* Cs2LiAgBr2Cl2 [Pmm2]: rVV10 directionally averaged hole effective mass (harmonic mean) 1.430 m_e
* (11-20)-oriented Ba1 Rh2 Sb1 surface [R-3m], d_slab = 4.5 Å: DFT-r2SCAN nearest-neighbor distance averaged over all atoms 2.738 angstrom, separation of the film's two opposite outermost atomic planes 2.360 angstrom, minimum distance between any two atoms 2.588 angstrom
* Ag1 Ba1 Bi1 S3 [P21/m]: rev-vdW-DF2 calculated direct band gap 1.061 eV
* Ti3N [R-3c], neutral Ti interstitial, 32-atom cell: DFT-HSE06 density of states within about 0.4 eV of the Fermi energy 0.482 states/eV per atom
* A15 Nb3Au: revTPSS (remark: doubtful: it includes the strain energy of another functional's geometry) formation energy -0.09 eV atom⁻¹
* Br5 K2 Ni1 [I4mm]: r2SCAN0 calculated highest occupied to lowest unoccupied eigenvalue gap 1.355 eV, highest spin moment of any atom 1.317 Bohr magnetons
* Co1 Mn1 [Pmma]: PBEsol+DMFT calculated energy gap 0.00 eV
* Br4 Hg1 Pb2 [C2/m]: DFT-r2SCAN calculated direct band gap 1.869 eV
* Ni2 Rh1 Sc3 Sn3, (10-10)-oriented slab, ≈13-Å-thick layer with the outermost Sc substituted by Ti, indices in the ordered crystal's lattice basis: DFT-HSE06 magnetization M 0.14 μB/atom
* La4 Pd1 Zn1 [P4/mcc]: DFT-PBEsol bulk modulus B0 43 GPa
* C1 Co1 N2 [P63/mmc], neutral antisite N on the C sublattice, periodic cell with 32 atoms: PBEsol+DMFT largest long-lived d-shell local moment in the paramagnetic state 0.383 Bohr magnetons, max. d-shell μ_inst 1.382 Bohr magnetons
* Cd5 S2 Se2 Te1 [Cm], I incorporated on the Te sublattice, 1 in every 4 substituted: optB88-vdW (remark: doubtful: it includes the strain energy of another functional's geometry) energy of substitution -0.09 eV